Calculated properties

crystal; space group; theory; result
Ba2Pd4AuGa3; P-4m2; DFT (r2SCAN); "unscreened free-electron (Drude) plasma energy 4.38 eV; smallest eigenvalue of the unscreened plasma frequency tensor 2.93 eV; lowest plasmon energy 10.92 eV; plasmonic quality factor −ε_1/ε_2 at 633 nm 0.46; α_s (opaque sample) 38 %; luminous transmittance T_lum for a 10 nm thin film 38 %"
Ta6NbRu; I4/mmm; DFT (r2SCAN); "unscreened free-electron (Drude) plasma energy 6.05 eV; smallest eigenvalue of the unscreened plasma frequency tensor 4.77 eV; plasmonic quality factor −ε_1/ε_2 at 633 nm 0.10; α_s (opaque sample) 35 %; luminous transmittance T_lum for a 10 nm thin film 19 %; average interband contribution to Im(ε) in the 800–2500 nm range 42"
Ti3GaC; C2/m; DFT (r2SCAN); "unscreened free-electron (Drude) plasma energy 3.19 eV; smallest eigenvalue of the unscreened plasma frequency tensor 1.80 eV; lowest plasmon energy 16.93 eV; α_s (opaque sample) 49 %; luminous transmittance T_lum for a 10 nm thin film 27 %; width of the energy range where the principal components of Re ε differ in sign 0.00 eV"
ScPd6Au5; Immm; DFT (r2SCAN); "unscreened free-electron (Drude) plasma energy 4.33 eV; smallest eigenvalue of the unscreened plasma frequency tensor 3.98 eV; lowest plasmon energy 20.98 eV; plasmonic quality factor −ε_1/ε_2 at 633 nm 0.13; α_s (opaque sample) 38 %; luminous transmittance T_lum for a 10 nm thin film 22 %"
Y₃Ir₈In; R3m; DFT (r2SCAN); "unscreened free-electron (Drude) plasma energy 2.88 eV; lowest plasmon energy 14.35 eV; plasmonic quality factor −ε_1/ε_2 at 633 nm 0.32; α_s (opaque sample) 34 %; luminous transmittance T_lum for a 10 nm thin film 14 %; width of the energy range where the principal components of Re ε differ in sign 0.00 eV"
MoRu₃; Imm2; DFT (r2SCAN); "unscreened free-electron (Drude) plasma energy 6.84 eV; smallest eigenvalue of the unscreened plasma frequency tensor 6.35 eV; lowest plasmon energy 10.95 eV; α_s (opaque sample) 30 %; luminous transmittance T_lum for a 10 nm thin film 8 %; width of the energy range where the principal components of Re ε differ in sign 0.00 eV"
Rh3Pt5; P4/mmm; DFT (r2SCAN); "unscreened free-electron (Drude) plasma energy 6.46 eV; smallest eigenvalue of the unscreened plasma frequency tensor 5.43 eV; plasmonic quality factor −ε_1/ε_2 at 633 nm 0.98; α_s (opaque sample) 19 %; luminous transmittance T_lum for a 10 nm thin film 14 %; width of the energy range where the principal components of Re ε differ in sign 0.00 eV"
Ba₂Pt₆ZnGe; C2/m; DFT (r2SCAN); "unscreened free-electron (Drude) plasma energy 2.65 eV; smallest eigenvalue of the unscreened plasma frequency tensor 1.93 eV; lowest plasmon energy 11.37 eV; α_s (opaque sample) 48 %; luminous transmittance T_lum for a 10 nm thin film 22 %; width of the energy range where the principal components of Re ε differ in sign 0.00 eV"
LaMg2Cu2; C2/m; DFT (r2SCAN); "unscreened free-electron (Drude) plasma energy 4.23 eV; smallest eigenvalue of the unscreened plasma frequency tensor 3.55 eV; lowest plasmon energy 11.07 eV; plasmonic quality factor −ε_1/ε_2 at 633 nm 0.63; α_s (opaque sample) 33 %; luminous transmittance T_lum for a 10 nm thin film 31 %"
MgRh₂Zn₆; C2/m; DFT (r2SCAN); "unscreened free-electron (Drude) plasma energy 5.74 eV; smallest eigenvalue of the unscreened plasma frequency tensor 4.83 eV; lowest plasmon energy 14.16 eV; plasmonic quality factor −ε_1/ε_2 at 633 nm 0.29; α_s (opaque sample) 35 %; luminous transmittance T_lum for a 10 nm thin film 27 %"
PdPtB; Pmn2₁; DFT (r2SCAN); "unscreened free-electron (Drude) plasma energy 5.56 eV; smallest eigenvalue of the unscreened plasma frequency tensor 4.15 eV; lowest plasmon energy 21.64 eV; α_s (opaque sample) 47 %; luminous transmittance T_lum for a 10 nm thin film 26 %; width of the energy range where the principal components of Re ε differ in sign 0.40 eV"
CaCo₂SiC; Cmcm; DFT (r2SCAN); "unscreened free-electron (Drude) plasma energy 3.69 eV; smallest eigenvalue of the unscreened plasma frequency tensor 3.37 eV; lowest plasmon energy 17.51 eV; α_s (opaque sample) 49 %; luminous transmittance T_lum for a 10 nm thin film 22 %; width of the energy range where the principal components of Re ε differ in sign 0.00 eV"
Y₃Pt₂Ga₇; Cmmm; DFT (r2SCAN); "unscreened free-electron (Drude) plasma energy 4.41 eV; smallest eigenvalue of the unscreened plasma frequency tensor 2.58 eV; lowest plasmon energy 14.25 eV; plasmonic quality factor −ε_1/ε_2 at 633 nm 0.31; α_s (opaque sample) 38 %; luminous transmittance T_lum for a 10 nm thin film 24 %"
TiRhCuIn; F4̄3m; DFT (r2SCAN); "unscreened free-electron (Drude) plasma energy 3.70 eV; lowest plasmon energy 13.51 eV; α_s (opaque sample) 47 %; luminous transmittance T_lum for a 10 nm thin film 24 %; average interband contribution to Im(ε) in the 800–2500 nm range 21"
Cr4RhPd; F-43m; DFT (r2SCAN); "unscreened free-electron (Drude) plasma energy 2.27 eV; lowest plasmon energy 10.13 eV; α_s (opaque sample) 39 %; luminous transmittance T_lum for a 10 nm thin film 15 %; average interband contribution to Im(ε) in the 800–2500 nm range 48"
La3MgN3; P4/mmm; DFT (r2SCAN); "unscreened free-electron (Drude) plasma energy 2.64 eV; smallest eigenvalue of the unscreened plasma frequency tensor 2.37 eV; lowest plasmon energy 11.88 eV; α_s (opaque sample) 70 %; luminous transmittance T_lum for a 10 nm thin film 60 %; width of the energy range where the principal components of Re ε differ in sign 0.00 eV"